Q: What does r²SCAN give for an O atom (bonded to 1 Ga and 2 Zn; 3.61 Å from the defect) at interstitial H (charge -1; as a hydroxyl; nearest metals Zn at 2.4 Å, Ga at 2.4 Å, Ga at 2.6 Å, Ga at 2.8 Å and Zn at 3.1 Å) in amorphous 1:3:6 indium-gallium-zinc oxide (remark: such values missed their lab check; a learned potential made the glass; metals trap two of the electrons, and in HSE06 such forms are almost never as stable as charge +1)?
A: The ¹⁷O quadrupole coupling constant (C_Q) is 4.15 MHz and the EFG tensor asymmetry is 0.83.

Q: What does LAK on r2SCAN geometries give for an O atom (bonded to 2 In and 1 Ga; 2.72 Å from the defect) at an O vacancy holding two H (charge +2; as one H on metal and a hydroxyl; the missing O was bonded to 2 In and 2 Ga; nearest metals Ga at 1.8 Å, Ga at 1.9 Å, In at 2.7 Å, In at 3.2 Å and Ga at 3.5 Å) in amorphous In-Ga oxide (In:Ga = 2:1) (remark: such values missed their lab check; a learned potential made the glass; includes a lasting rearrangement of the glass)?
A: The ¹⁷O quadrupole coupling constant (C_Q) is 4.95 MHz.

Task: estimate the HSE06 on r2SCAN geometries result for an O atom (bonded to 3 In; 1.49 Å from the defect) at interstitial H (charge +1; as a hydroxyl; nearest metals Ga at 2.3 Å, In at 2.6 Å, In at 2.7 Å, In at 2.9 Å and In at 2.9 Å) in amorphous 2:3:1 indium-gallium-zinc oxide (remark: such values missed their lab check; a learned potential made the glass).
Answer: ¹⁷O quadrupole coupling constant (C_Q) -4.70 MHz

Task: estimate the LAK on r2SCAN geometries result for an O atom (bonded to 2 In and 1 Ga; 2.91 Å from the defect) at interstitial H (charge -1; as H on metal; nearest metals In at 1.8 Å, In at 2.0 Å, Ga at 2.8 Å, Ga at 2.8 Å and In at 3.2 Å) in amorphous In-Ga-O with In:Ga = 1:5 (remark: such values missed their lab check; a learned potential made the glass; usually not the lowest form at this charge; includes a lasting rearrangement of the glass).
Answer: ¹⁷O quadrupole coupling constant (C_Q) 4.99 MHz

Q: What does HSE06 on r2SCAN geometries give for an O atom (of a hydroxyl; neighbours Zn at 2.01 Å (which has 4 O), In at 2.21 Å (6 O), In at 2.22 Å (6 O); H at 0.984 Å; 0.98 Å from the defect) at interstitial H (charge +1; as a hydroxyl; nearest metals Zn at 2.4 Å, Ga at 2.5 Å, In at 2.7 Å, In at 2.7 Å and In at 3.0 Å) in amorphous In-Ga-Zn oxide (In:Ga:Zn = 5:1:6) (remark: such values missed their lab check; a learned potential made the glass; includes a lasting rearrangement of the glass)?
A: The ¹⁷O quadrupole coupling constant (C_Q) is -5.22 MHz and the EFG tensor asymmetry is 0.11.

Task: estimate the r²SCAN result for an O atom (bonded to 1 In, 1 Ga and 1 Zn; 2.87 Å from the defect) at interstitial H (charge -1; as H on metal; nearest metals Zn at 1.7 Å, Ga at 1.9 Å, Zn at 2.4 Å, Ga at 2.5 Å and In at 3.4 Å) in amorphous 1:2:1 indium-gallium-zinc oxide (remark: such values missed their lab check; a learned potential made the glass; usually not the lowest form at this charge).
Answer: ¹⁷O quadrupole coupling constant (C_Q) 3.89 MHz and EFG tensor asymmetry 0.89

Task: estimate the LAK on r2SCAN geometries result for an O atom (bonded to 1 In, 1 Ga and 1 Zn; 3.43 Å from the defect) at an O vacancy (charge +2; the missing O was bonded to 1 In, 1 Ga and 1 Zn; nearest metals Zn at 1.8 Å, In at 2.3 Å, Ga at 2.5 Å, Ga at 3.5 Å and In at 4.0 Å) in low-density a-InGaZnO4 (ρ = 5.24 g/cm³) (remark: such values missed their lab check; a learned potential made the glass; includes a lasting rearrangement of the glass).
Answer: ¹⁷O quadrupole coupling constant (C_Q) 5.02 MHz

Q: What does r²SCAN give for an O atom (bonded to 2 Ga and 1 Zn; 3.43 Å from the defect) at interstitial H (charge +1; as a hydroxyl; nearest metals Ga at 2.3 Å, Ga at 2.8 Å, Ga at 2.9 Å, Zn at 2.9 Å and Ga at 3.1 Å) in amorphous Ga-Zn-O with Ga:Zn = 5:1 (remark: such values missed their lab check; a learned potential made the glass)?
A: The ¹⁷O quadrupole coupling constant (C_Q) is 4.92 MHz and the EFG tensor asymmetry is 0.39.

Task: estimate the r2SCAN with semicore states result for an O atom (bonded to 2 Ga and 1 Zn at 1.83 to 2.00 Å) in amorphous 2:1:2 indium-gallium-zinc oxide (defect-free, quenched sample 6) (remark: such values missed their lab check; a learned potential made the glass).
Answer: ¹⁷O quadrupole coupling constant (C_Q) 4.77 MHz

Q: What does LAK on r2SCAN geometries give for an O atom (bonded to 3 In and 1 Zn at 2.04 to 2.23 Å) in amorphous In-Zn-O with In:Zn = 2:1 (defect-free, quenched sample 7) (remark: such values missed their lab check; a learned potential made the glass)?
A: The ¹⁷O quadrupole coupling constant (C_Q) is 2.11 MHz.

Task: estimate the r²SCAN result for an O atom (bonded to 4 Zn; 3.47 Å from the defect) at an O vacancy (charge +2; the missing O was bonded to 2 In and 1 Zn; nearest metals Zn at 2.3 Å, In at 2.3 Å, In at 2.8 Å, In at 3.1 Å and In at 3.2 Å) in amorphous 2:1:3 indium-gallium-zinc oxide (remark: such values missed their lab check; a learned potential made the glass).
Answer: ¹⁷O quadrupole coupling constant (C_Q) -2.17 MHz and EFG tensor asymmetry 0.70

Q: What does r²SCAN give for an O atom (bonded to 2 Ga and 1 Zn; 3.85 Å from the defect) (the lower in coupling of 2 such) at interstitial H (charge +1; as a hydroxyl; nearest metals Zn at 2.4 Å, Zn at 2.5 Å, Ga at 2.6 Å, Zn at 2.7 Å and Ga at 3.0 Å) in amorphous Ga-Zn-O with Ga:Zn = 2:1 (remark: such values missed their lab check; a learned potential made the glass; includes a lasting rearrangement of the glass; the sign means little, as η is near 1)?
A: The ¹⁷O quadrupole coupling constant (C_Q) is -2.90 MHz and the EFG tensor asymmetry is 0.91.

Task: estimate the LAK on r2SCAN geometries result for an O atom (bonded to 3 In and 1 Zn; 3.55 Å from the defect) at an O vacancy holding one H (charge +1; as H on metal; the missing O was bonded to 1 In, 2 Ga and 1 Zn; nearest metals Ga at 1.9 Å, In at 2.4 Å, Zn at 2.5 Å, Ga at 2.6 Å and Ga at 3.5 Å) in amorphous In-Ga-Zn oxide (In:Ga:Zn = 3:2:1) (remark: such values missed their lab check; a learned potential made the glass).
Answer: ¹⁷O quadrupole coupling constant (C_Q) -1.84 MHz

Task: estimate the LAK on r2SCAN geometries result for an O atom (bonded to 2 In and 2 Ga at 1.95 to 2.28 Å) in amorphous In-Ga-O with In:Ga = 1:1 (defect-free, quenched sample 5) (remark: such values missed their lab check; a learned potential made the glass).
Answer: ¹⁷O quadrupole coupling constant (C_Q) 1.84 MHz

Task: estimate the r²SCAN result for an O atom (bonded to 1 In and 3 Zn; to 1 In and 2 Zn without the defect; 3.17 Å from the defect) at an O vacancy (charge +2; the missing O was bonded to 1 In and 3 Zn; nearest metals In at 1.9 Å, Zn at 2.2 Å, Zn at 2.6 Å, Zn at 3.0 Å and Zn at 3.3 Å) in amorphous In-Zn-O with In:Zn = 1:1 (remark: such values missed their lab check; a learned potential made the glass; includes a lasting rearrangement of the glass; the sign means little, as η is near 1).
Answer: ¹⁷O quadrupole coupling constant (C_Q) 2.42 MHz and EFG tensor asymmetry 0.98

Task: estimate the r²SCAN result for an O atom (bonded to 4 Zn; 2.73 Å from the defect) at an O vacancy with one H 2.6 Å away (charge -1; as H on metal; the missing O was bonded to 1 Ga and 2 Zn; the metals nearest to the vacant site are Zn at 1.4 Å, Zn at 1.5 Å, Zn at 1.8 Å, Ga at 2.5 Å and Zn at 2.9 Å) in amorphous Ga-Zn-O with Ga:Zn = 1:5 (remark: such values missed their lab check; a learned potential made the glass; it may ionize in a larger cell; metals trap two of the electrons, and in HSE06 such forms are almost never as stable as charge +1).
Answer: ¹⁷O quadrupole coupling constant (C_Q) 3.55 MHz and EFG tensor asymmetry 0.50

Q: What does LAK on r2SCAN geometries give for an O atom (of a hydroxyl; neighbours Ga at 1.86 Å (which has 4 O), Zn at 1.97 Å (4 O); H at 0.986 Å; 0.99 Å from the defect) at interstitial H (charge +1; as a hydroxyl; nearest metals Ga at 2.4 Å, Zn at 2.4 Å, Ga at 2.7 Å, Ga at 2.7 Å and Zn at 2.9 Å) in amorphous Ga-Zn-O with Ga:Zn = 1:1 (remark: such values missed their lab check; a learned potential made the glass; includes a lasting rearrangement of the glass)?
A: The ¹⁷O quadrupole coupling constant (C_Q) is 7.02 MHz and the EFG tensor asymmetry is 0.63.

Task: estimate the LAK on r2SCAN geometries result for an O atom (bonded to 1 In and 2 Ga; 3.55 Å from the defect) at interstitial H (charge -1; as H on metal; nearest metals Ga at 1.5 Å, In at 2.7 Å, Ga at 2.8 Å, Ga at 3.5 Å and Ga at 3.6 Å) in amorphous In-Ga oxide (In:Ga = 1:2) (remark: such values missed their lab check; a learned potential made the glass; usually not the lowest form at this charge; includes a lasting rearrangement of the glass).
Answer: ¹⁷O quadrupole coupling constant (C_Q) 4.77 MHz

Q: What does LAK on r2SCAN geometries give for an O atom (bonded to 3 Ga at 1.82 to 1.95 Å) in amorphous Ga2O3 (defect-free, quenched sample 7) (remark: such values missed their lab check; a learned potential made the glass)?
A: The ¹⁷O quadrupole coupling constant (C_Q) is 5.88 MHz.

Q: What does HSE06 on r2SCAN geometries give for an O atom (bonded to 1 In, 2 Ga and 1 Zn; to 1 In, 1 Ga and 1 Zn without the defect; 3.15 Å from the defect) at interstitial H (charge -1; as H on metal; nearest metals Zn at 1.6 Å, Ga at 1.8 Å, In at 3.1 Å, In at 3.3 Å and In at 3.3 Å) in amorphous 3:1:1 indium-gallium-zinc oxide (remark: such values missed their lab check; a learned potential made the glass; usually not the lowest form at this charge)?
A: The ¹⁷O quadrupole coupling constant (C_Q) is -1.56 MHz.

Q: What does r2SCAN with semicore states give for an O atom (bonded to 1 Ga and 3 Zn at 1.82 to 2.06 Å) in amorphous 5:1:3 indium-gallium-zinc oxide (defect-free, quenched sample 6) (remark: such values missed their lab check; a learned potential made the glass; the sign means little, as η is near 1)?
A: The ¹⁷O quadrupole coupling constant (C_Q) is 1.62 MHz.

Task: estimate the r2SCAN with semicore states result for an O atom (bonded to 4 Zn at 2.01 to 2.11 Å) in amorphous In-Zn-O with In:Zn = 1:5 (defect-free, quenched sample 6) (remark: such values missed their lab check; a learned potential made the glass).
Answer: ¹⁷O quadrupole coupling constant (C_Q) 2.72 MHz

Task: estimate the r²SCAN result for an O atom (bonded to 3 Ga; 3.08 Å from the defect) at an O vacancy (charge 0; the missing O was bonded to 3 Ga; nearest metals Ga at 1.5 Å, Ga at 1.7 Å, Ga at 2.5 Å, Ga at 3.3 Å and Ga at 3.5 Å) in amorphous 1:4:1 indium-gallium-zinc oxide (remark: such values missed their lab check; a learned potential made the glass).
Answer: ¹⁷O quadrupole coupling constant (C_Q) 4.20 MHz and EFG tensor asymmetry 0.56

Q: What does HSE06 on r2SCAN geometries give for an O atom (bonded to 3 In and 1 Zn; 3.38 Å from the defect) at an O vacancy holding one H (charge +1; as H on metal; the missing O was bonded to 4 In; nearest metals In at 2.1 Å, In at 2.1 Å, In at 2.5 Å, In at 2.9 Å and Zn at 3.7 Å) in amorphous In-Ga-Zn oxide (In:Ga:Zn = 10:1:1) (remark: such values missed their lab check; a learned potential made the glass)?
A: The ¹⁷O quadrupole coupling constant (C_Q) is -1.74 MHz.